Crystal  System  Functional  Remark  E_desorption [eV]
otherwise bare InAs(110)  reaction In(CH3)2* → InCH3* + CH3(g) (desorption of a radical) at a surface As atom, 1.57 nm² simulation cell  HSE06-D3(BJ)//r2SCAN+rVV10  not checked against measurements; includes a rearrangement of the surface  2.48